At the PBEsol level, Cu₁₀AlPt (P6̄2m) shows a formation energy per atom of -0.10 eV/atom.

According to r²SCAN+D3(BJ), PtV2S6 (C2/m) has a formation energy per atom of -0.84 eV/atom.